Relaxed structures from a DFT study of the etch step (*N)TiF3 + H2O(g) → *NH + TiF3(OH)(g) (H2O breaking the last Ti-N back bond; once the site has reacted with 2 HF; Ti in place of the reacting Si atom; the site also has a dative bond to *NH; the site also has a dative bond to *NH2) on β-Si3N4(0001) with 6.0 NH2 and 6.0 NH per nm²

They can include metastable forms, forms that only their symmetry keeps from distorting, and reference structures, such as a clean host or a free molecule. Many lattices were held, and may come from another functional. Learned potentials proposed many of the starting structures, and made any amorphous part.

A slab (3 F, 47 H, 68 N, 1 O, 44 Si and 1 Ti atoms), relaxed in r2SCAN+rVV10 with the first 60 atoms held:
164
Lattice="13.1581 0 0 -6.5791 11.3953 0 0 0 25" pbc="T T F"
H 10.907 0.976 6
H 6.859 1.361 6
H 1.971 1.461 6
H 4.328 4.775 6
H 0.28 5.159 6
H 8.55 5.26 6
H -2.251 8.573 6
H 6.859 8.958 6
H 1.971 9.058 6
H 4.546 1.866 6.36
H -0.657 2.727 6.36
H 9.269 3.005 6.359
H -2.033 5.664 6.36
H 5.922 6.525 6.36
H 2.689 6.803 6.359
H 4.546 9.463 6.36
H -0.657 10.323 6.36
H -3.89 10.602 6.359
N 8.772 0 7.197
Si 10.487 0.212 7.197
Si 7.731 1.379 7.197
Si 1.52 2.207 7.197
N -0.203 2.392 7.197
N 4.609 2.426 7.197
N 8.752 2.779 7.197
N 2.193 3.798 7.197
Si 3.908 4.011 7.197
Si 1.152 5.177 7.197
Si 8.099 6.006 7.197
N -1.97 6.225 7.197
N 6.376 6.191 7.197
N 2.173 6.577 7.197
N -4.386 7.597 7.197
Si -2.672 7.809 7.197
Si 7.731 8.975 7.197
Si 1.52 9.804 7.197
N -0.203 9.989 7.197
N 4.609 10.023 7.197
N -4.406 10.375 7.197
N 4.386 0 8.649
N 10.985 1.02 8.649
N 1.97 1.372 8.649
N 6.783 1.406 8.649
Si 5.059 1.591 8.649
Si -1.152 2.42 8.649
Si 9.251 3.586 8.649
N -2.193 3.799 8.649
N 4.406 4.818 8.649
N 0.203 5.205 8.649
N 8.549 5.171 8.649
Si -1.52 5.389 8.649
Si 5.427 6.218 8.649
Si 2.672 7.384 8.649
N 4.386 7.597 8.649
N -2.173 8.617 8.649
N 1.97 8.969 8.649
N 6.782 9.003 8.649
Si 5.059 9.188 8.649
Si -1.152 10.017 8.649
Si -3.908 11.183 8.649
Si 10.489 0.197 10.098
Si 7.749 1.383 10.091
Si 1.497 2.208 10.117
N -0.22 2.373 10.108
N 4.624 2.42 10.086
N 8.756 2.791 10.089
Si 3.921 4.005 10.105
Si 1.158 5.187 10.113
Si 8.083 6.006 10.099
N -1.945 6.218 10.098
N 6.356 6.185 10.093
N 2.178 6.586 10.091
N 8.771 7.594 10.115
Si -2.667 7.798 10.104
Si 7.732 8.977 10.1
Si 1.511 9.806 10.097
N -0.216 9.988 10.096
N 4.624 10.016 10.091
N -4.418 10.395 10.099
N 2.196 11.392 10.099
N 2.198 3.791 10.182
N 6.813 1.397 11.539
Si 5.116 1.577 11.524
Si -1.199 2.408 11.544
N 8.525 5.176 11.549
Si 2.671 7.414 11.541
N 1.98 8.987 11.538
N 6.789 8.999 11.545
N 4.396 0.004 11.625
N 10.96 1.006 11.552
N 2.013 1.397 11.597
Si 9.226 3.601 11.553
N 10.945 3.806 11.628
N 4.388 4.827 11.561
N 0.222 5.178 11.575
Si -1.506 5.383 11.562
Si 5.415 6.226 11.554
N 4.386 7.609 11.642
N -2.198 8.613 11.556
Si 5.076 9.197 11.557
Si -1.16 9.997 11.555
Si -3.887 11.16 11.558
H 2.772 1.996 11.949
N 4.543 2.472 12.849
N 8.719 2.731 12.932
N 6.42 6.219 12.93
N -2.017 6.262 12.937
N 2.162 6.535 12.905
N -0.162 9.965 12.928
N 4.584 10.071 12.939
N -4.44 10.323 12.927
Si 10.446 0.223 13.024
Si 7.714 1.348 13.03
N -0.273 2.403 12.976
Si 3.963 4.054 13.043
Si 8.113 6.011 13.01
Si -2.699 7.831 13.028
Si 7.703 8.952 13.019
Si 1.525 9.787 13.016
Si 1.113 5.203 13.065
N 8.759 7.599 13.134
N 2.168 11.375 13.118
N 2.226 3.849 13.456
H 4.248 1.851 13.602
H -2.456 5.632 13.613
H 6.09 6.905 13.614
H -0.931 2.646 13.728
H 9.434 2.757 13.657
H 2.853 6.588 13.651
H 4.228 9.436 13.653
H -0.729 9.809 13.762
H -3.941 10.577 13.774
Ti 1.221 1.829 13.926
F 2.918 1.152 14.428
N 8.686 5.202 14.423
N 6.709 8.834 14.422
N 2.064 8.977 14.437
N 10.817 1.096 14.47
N 6.847 1.444 14.506
H 2.25 3.985 14.473
N 4.489 4.876 14.455
H 5.465 5.128 14.525
N 0.24 5.345 14.523
H -0.589 5.921 14.489
N -2.178 8.632 14.467
H 6.21 2.225 14.6
H 8.347 4.273 14.631
H 6.132 9.641 14.62
H 1.703 8.057 14.652
F 0.439 0.37 14.767
H 6.386 0.602 14.825
H 11.723 0.922 14.893
H -1.426 8.2 14.989
H 0.108 4.532 15.109
H -2.891 8.992 15.096
H 10.089 1.009 15.169
H 7.242 8.584 15.247
H 4.109 4.594 15.349
H 8.72 5.779 15.254
H 2.107 9.557 15.264
F 0.906 2.746 15.462
H -4.973 10.702 15.723
O -4.204 10.261 16.126
H -3.596 10.997 16.259

A slab (3 F, 45 H, 68 N, 44 Si and 1 Ti atoms), relaxed in r2SCAN+rVV10 with the first 60 atoms held:
161
Lattice="13.1581 0 0 -6.5791 11.3953 0 0 0 25" pbc="T T F"
H 10.907 0.976 6
H 6.859 1.361 6
H 1.971 1.461 6
H 4.328 4.775 6
H 0.28 5.159 6
H 8.55 5.26 6
H -2.251 8.573 6
H 6.859 8.958 6
H 1.971 9.058 6
H 4.546 1.866 6.36
H -0.657 2.727 6.36
H 9.269 3.005 6.359
H -2.033 5.664 6.36
H 5.922 6.525 6.36
H 2.689 6.803 6.359
H 4.546 9.463 6.36
H -0.657 10.323 6.36
H -3.89 10.602 6.359
N 8.772 0 7.197
Si 10.487 0.212 7.197
Si 7.731 1.379 7.197
Si 1.52 2.207 7.197
N -0.203 2.392 7.197
N 4.609 2.426 7.197
N 8.752 2.779 7.197
N 2.193 3.798 7.197
Si 3.908 4.011 7.197
Si 1.152 5.177 7.197
Si 8.099 6.006 7.197
N -1.97 6.225 7.197
N 6.376 6.191 7.197
N 2.173 6.577 7.197
N -4.386 7.597 7.197
Si -2.672 7.809 7.197
Si 7.731 8.975 7.197
Si 1.52 9.804 7.197
N -0.203 9.989 7.197
N 4.609 10.023 7.197
N -4.406 10.375 7.197
N 4.386 0 8.649
N 10.985 1.02 8.649
N 1.97 1.372 8.649
N 6.783 1.406 8.649
Si 5.059 1.591 8.649
Si -1.152 2.42 8.649
Si 9.251 3.586 8.649
N -2.193 3.799 8.649
N 4.406 4.818 8.649
N 0.203 5.205 8.649
N 8.549 5.171 8.649
Si -1.52 5.389 8.649
Si 5.427 6.218 8.649
Si 2.672 7.384 8.649
N 4.386 7.597 8.649
N -2.173 8.617 8.649
N 1.97 8.969 8.649
N 6.782 9.003 8.649
Si 5.059 9.188 8.649
Si -1.152 10.017 8.649
Si -3.908 11.183 8.649
N 8.759 -0.001 10.109
Si 10.473 0.2 10.081
Si 7.731 1.39 10.099
Si 1.512 2.228 10.078
N -0.219 2.38 10.11
N 4.63 2.418 10.096
N 8.763 2.791 10.103
N 2.201 3.809 10.131
Si 3.921 4.004 10.109
Si 1.161 5.193 10.116
Si 8.089 6.004 10.101
N -1.954 6.206 10.102
N 6.363 6.188 10.093
N 2.182 6.598 10.095
N 8.774 7.591 10.121
Si -2.665 7.791 10.1
Si 7.738 8.977 10.1
Si 1.5 9.806 10.096
N -0.222 9.981 10.096
N 4.622 10.021 10.097
N -4.4 10.378 10.096
N 10.912 1.033 11.526
N 2.056 1.373 11.452
N 6.784 1.39 11.549
Si 2.68 7.419 11.545
N 1.966 8.992 11.546
Si 5.07 1.575 11.552
Si -1.165 2.384 11.578
Si 9.26 3.603 11.559
N 4.416 4.81 11.565
N 0.232 5.204 11.58
N 8.559 5.184 11.557
Si -1.482 5.381 11.565
Si 5.42 6.218 11.555
N 4.399 7.619 11.649
N -2.178 8.6 11.551
N 6.801 9.014 11.554
Si 5.088 9.206 11.565
Si -1.16 9.991 11.56
Si -3.9 11.174 11.553
N -2.17 3.79 11.68
N -2.185 11.378 11.671
H 2.499 2.026 12.097
H 0.716 1.708 12.568
N 4.518 2.451 12.92
N 8.711 2.743 12.935
N 6.436 6.219 12.927
N -2.026 6.263 12.924
N 2.177 6.571 12.919
N -0.163 9.971 12.945
Si 10.419 0.233 12.959
Si 7.695 1.372 13.02
N -0.163 2.121 12.957
Si 8.127 6.04 13.001
Si -2.678 7.84 13.023
Si 7.713 8.978 13.034
Si 1.529 9.788 13.019
N 4.594 10.106 12.951
N -4.489 10.396 12.961
Si 3.931 4.065 13.058
Si 1.149 5.217 13.079
N -4.375 7.622 13.149
N 8.734 0 13.158
N 2.241 3.919 13.271
H 2.901 6.573 13.635
H 6.098 6.904 13.607
H -0.531 10.607 13.65
H 4.212 1.829 13.663
H -2.234 5.635 13.693
H 4.256 9.471 13.675
H 1.952 3.108 13.803
H 8.806 3.333 13.761
H -3.864 10.519 13.753
H 10.401 2.091 14.293
N 10.894 1.201 14.384
N 6.72 1.342 14.438
N -2.238 8.697 14.446
N 6.721 8.799 14.431
N 2.11 8.994 14.436
N 4.458 4.9 14.458
N 8.568 5.178 14.461
N 0.279 5.39 14.535
H 6.071 2.097 14.608
H 5.408 5.183 14.626
H -0.425 6.112 14.571
H 1.792 8.051 14.618
H -1.266 8.862 14.659
Ti -0.166 1.6 14.762
H 6.233 9.625 14.755
H 7.806 4.679 14.906
F 1.651 1.654 14.967
H 0.01 4.595 15.098
H 10.534 0.756 15.227
H 9.026 5.747 15.162
H 7.241 8.411 15.21
H 7.177 1.041 15.288
H 3.893 4.815 15.29
H -2.79 8.523 15.274
H 2.08 9.555 15.278
F 6.28 11.362 15.557
F -0.703 2.925 15.843

A slab (46 H, 68 N and 44 Si atoms), relaxed in r2SCAN+rVV10 with the first 60 atoms held:
158
Lattice="13.1581 0 0 -6.5791 11.3953 0 0 0 25" pbc="T T F"
H 10.907 0.976 6
H 6.859 1.361 6
H 1.971 1.461 6
H 4.328 4.775 6
H 0.28 5.159 6
H 8.55 5.26 6
H -2.251 8.573 6
H 6.859 8.958 6
H 1.971 9.058 6
H 4.546 1.866 6.36
H -0.657 2.727 6.36
H 9.269 3.005 6.359
H -2.033 5.664 6.36
H 5.922 6.525 6.36
H 2.689 6.803 6.359
H 4.546 9.463 6.36
H -0.657 10.323 6.36
H -3.89 10.602 6.359
N 8.772 0 7.197
Si 10.487 0.212 7.197
Si 7.731 1.379 7.197
Si 1.52 2.207 7.197
N -0.203 2.392 7.197
N 4.609 2.426 7.197
N 8.752 2.779 7.197
N 2.193 3.798 7.197
Si 3.908 4.011 7.197
Si 1.152 5.177 7.197
Si 8.099 6.006 7.197
N -1.97 6.225 7.197
N 6.376 6.191 7.197
N 2.173 6.577 7.197
N -4.386 7.597 7.197
Si -2.672 7.809 7.197
Si 7.731 8.975 7.197
Si 1.52 9.804 7.197
N -0.203 9.989 7.197
N 4.609 10.023 7.197
N -4.406 10.375 7.197
N 4.386 0 8.649
N 10.985 1.02 8.649
N 1.97 1.372 8.649
N 6.783 1.406 8.649
Si 5.059 1.591 8.649
Si -1.152 2.42 8.649
Si 9.251 3.586 8.649
N -2.193 3.799 8.649
N 4.406 4.818 8.649
N 0.203 5.205 8.649
N 8.549 5.171 8.649
Si -1.52 5.389 8.649
Si 5.427 6.218 8.649
Si 2.672 7.384 8.649
N 4.386 7.597 8.649
N -2.173 8.617 8.649
N 1.97 8.969 8.649
N 6.782 9.003 8.649
Si 5.059 9.188 8.649
Si -1.152 10.017 8.649
Si -3.908 11.183 8.649
N 8.771 0.007 10.13
Si 10.492 0.202 10.101
Si 7.738 1.398 10.101
Si 1.501 2.215 10.088
N -0.224 2.397 10.098
N 4.629 2.419 10.094
N 8.763 2.797 10.099
Si 3.917 4.001 10.11
Si 1.159 5.191 10.114
Si 8.086 6.002 10.101
N -1.956 6.211 10.096
N 6.362 6.188 10.092
N 2.182 6.594 10.098
N 8.773 7.589 10.133
Si -2.665 7.795 10.101
Si 7.739 8.977 10.1
Si 1.51 9.81 10.098
N -0.214 9.985 10.092
N 4.618 10.013 10.094
N -4.384 10.361 10.086
N 2.195 3.802 10.155
N 2.02 1.324 11.435
Si 5.069 1.575 11.547
Si -3.888 11.162 11.541
N 10.984 1.003 11.557
N 6.791 1.429 11.557
Si -1.16 2.405 11.568
Si 9.257 3.607 11.561
N 4.42 4.801 11.57
N 0.223 5.227 11.576
N 8.542 5.18 11.557
Si -1.498 5.39 11.562
Si 5.421 6.213 11.554
Si 2.674 7.412 11.553
N 4.393 7.604 11.644
N -2.169 8.602 11.554
N 1.963 8.985 11.551
N 6.803 9.03 11.559
Si 5.082 9.192 11.556
Si -1.148 9.992 11.556
N -2.179 3.801 11.664
N -2.172 11.376 11.661
H 2.367 1.948 12.152
N 4.487 2.436 12.912
N 8.755 2.73 12.94
N 6.439 6.246 12.922
N -2.032 6.259 12.932
N 2.173 6.567 12.948
N -0.149 9.996 12.942
N 4.569 10.061 12.938
Si 10.466 0.23 13.019
Si 7.722 1.37 13.013
N -0.184 2.367 12.963
Si 8.129 6.032 13.01
Si -2.68 7.837 13.021
Si 7.724 8.991 13.03
Si 1.545 9.804 13.018
N -4.426 10.378 12.967
Si 3.929 4.052 13.058
Si 1.128 5.216 13.061
N 8.761 0.004 13.176
H 0.346 1.537 13.186
N -4.383 7.626 13.183
H 1.803 3.044 13.412
N 2.244 3.951 13.36
H 9.511 2.675 13.624
H -2.453 5.625 13.613
H 2.933 6.525 13.627
H 6.095 6.921 13.606
H 4.17 9.425 13.631
H -0.506 10.661 13.627
H 4.257 1.808 13.674
H -0.421 2.968 13.741
H -3.692 10.349 13.674
N 6.708 1.324 14.42
N 4.494 4.908 14.439
N 0.093 5.144 14.439
N 8.68 5.196 14.419
N -2.229 8.729 14.431
N 6.718 8.891 14.433
N 2.113 8.993 14.436
N 10.841 1.104 14.467
H 8.383 4.237 14.537
H 5.473 5.127 14.545
H -0.617 5.853 14.548
H 6.128 2.138 14.58
H 1.795 8.045 14.586
H -1.242 8.899 14.575
H 6.066 9.649 14.588
H 11.797 1.322 14.701
H 10.34 0.765 15.278
H 7.208 1.079 15.265
H 4.036 4.678 15.309
H 0.582 4.958 15.305
H 8.606 5.72 15.281
H -2.675 8.408 15.281
H 7.223 8.667 15.281
H 2.046 9.544 15.282

A slab (46 H, 68 N and 44 Si atoms), relaxed in r2SCAN+rVV10 with the first 60 atoms held:
158
Lattice="13.1581 0 0 -6.5791 11.3953 0 0 0 25" pbc="T T F"
H 10.907 0.976 6
H 6.859 1.361 6
H 1.971 1.461 6
H 4.328 4.775 6
H 0.28 5.159 6
H 8.55 5.26 6
H -2.251 8.573 6
H 6.859 8.958 6
H 1.971 9.058 6
H 4.546 1.866 6.36
H -0.657 2.727 6.36
H 9.269 3.005 6.359
H -2.033 5.664 6.36
H 5.922 6.525 6.36
H 2.689 6.803 6.359
H 4.546 9.463 6.36
H -0.657 10.323 6.36
H -3.89 10.602 6.359
N 8.772 0 7.197
Si 10.487 0.212 7.197
Si 7.731 1.379 7.197
Si 1.52 2.207 7.197
N -0.203 2.392 7.197
N 4.609 2.426 7.197
N 8.752 2.779 7.197
N 2.193 3.798 7.197
Si 3.908 4.011 7.197
Si 1.152 5.177 7.197
Si 8.099 6.006 7.197
N -1.97 6.225 7.197
N 6.376 6.191 7.197
N 2.173 6.577 7.197
N -4.386 7.597 7.197
Si -2.672 7.809 7.197
Si 7.731 8.975 7.197
Si 1.52 9.804 7.197
N -0.203 9.989 7.197
N 4.609 10.023 7.197
N -4.406 10.375 7.197
N 4.386 0 8.649
N 10.985 1.02 8.649
N 1.97 1.372 8.649
N 6.783 1.406 8.649
Si 5.059 1.591 8.649
Si -1.152 2.42 8.649
Si 9.251 3.586 8.649
N -2.193 3.799 8.649
N 4.406 4.818 8.649
N 0.203 5.205 8.649
N 8.549 5.171 8.649
Si -1.52 5.389 8.649
Si 5.427 6.218 8.649
Si 2.672 7.384 8.649
N 4.386 7.597 8.649
N -2.173 8.617 8.649
N 1.97 8.969 8.649
N 6.782 9.003 8.649
Si 5.059 9.188 8.649
Si -1.152 10.017 8.649
Si -3.908 11.183 8.649
N 8.77 0.004 10.124
Si 10.491 0.201 10.101
Si 7.74 1.395 10.1
Si 1.5 2.216 10.089
N -0.224 2.391 10.101
N 4.631 2.419 10.095
N 8.762 2.797 10.098
Si 3.919 4.001 10.11
Si 1.16 5.19 10.112
Si 8.087 6.003 10.101
N -1.954 6.21 10.097
N 6.362 6.19 10.091
N 2.184 6.592 10.097
N 8.773 7.59 10.131
Si -2.664 7.794 10.101
Si 7.738 8.979 10.101
Si 1.509 9.809 10.098
N -0.215 9.984 10.092
N 4.62 10.013 10.093
N -4.389 10.367 10.089
N 2.197 3.802 10.153
N 2.031 1.34 11.447
Si 5.078 1.573 11.544
Si 2.676 7.412 11.549
N 1.959 8.98 11.55
Si -3.886 11.167 11.542
N 10.977 1.003 11.554
N 6.795 1.423 11.555
Si -1.167 2.403 11.573
Si 9.252 3.605 11.561
N 4.424 4.803 11.57
N 0.225 5.218 11.577
N 8.54 5.18 11.557
Si -1.498 5.387 11.563
Si 5.424 6.217 11.554
N 4.394 7.606 11.642
N -2.168 8.6 11.553
N 6.803 9.031 11.56
Si 5.082 9.196 11.558
Si -1.148 9.991 11.556
N -2.184 3.801 11.662
N -2.17 11.378 11.658
H 2.448 1.978 12.116
N 4.503 2.436 12.912
N 8.748 2.731 12.941
N 6.44 6.249 12.922
N -2.029 6.256 12.936
N 2.182 6.556 12.942
N -0.152 9.989 12.942
N 4.565 10.061 12.938
Si 10.465 0.234 13.025
Si 7.724 1.365 13.013
H 0.546 1.692 13.015
N -0.25 2.313 13.001
Si 8.129 6.033 13.01
Si -2.678 7.836 13.021
Si 7.727 8.993 13.03
Si 1.543 9.8 13.017
N -4.417 10.372 12.962
Si 3.957 4.053 13.062
Si 1.141 5.206 13.054
N -4.382 7.625 13.182
N 2.179 11.392 13.17
N 2.266 3.947 13.355
H 9.508 2.663 13.622
H 1.898 3.038 13.586
H -0.228 3.095 13.645
H -2.475 5.624 13.604
H 2.938 6.527 13.624
H 6.096 6.924 13.607
H 4.172 9.424 13.631
H -0.51 10.65 13.63
H 4.308 1.811 13.686
H -3.681 10.341 13.668
N 6.716 1.323 14.426
N 4.522 4.893 14.45
N 0.104 5.106 14.426
N 8.684 5.196 14.417
N -2.231 8.73 14.433
N 6.718 8.901 14.432
N 2.106 8.986 14.435
N 10.822 1.118 14.463
H 8.401 4.233 14.533
H -0.649 5.774 14.514
H 11.763 1.456 14.601
H 6.167 2.152 14.613
H 5.497 5.121 14.57
H 1.777 8.044 14.595
H -1.246 8.892 14.588
H 6.077 9.67 14.575
H 10.403 0.75 15.307
H 7.225 1.053 15.26
H 4.038 4.705 15.315
H 0.574 4.938 15.304
H 8.62 5.717 15.281
H -2.689 8.415 15.278
H 7.227 8.695 15.282
H 2.056 9.543 15.278

A free molecule (3 F, 1 H, 1 O and 1 Ti atoms), relaxed in r2SCAN+rVV10:
6
pbc="F F F"
Ti -0.314 0.124 0.268
F 0.351 1.614 0.918
F -0.931 -0.888 1.563
F -1.613 0.554 -0.834
O 0.949 -0.78 -0.595
H 1.559 -0.623 -1.32
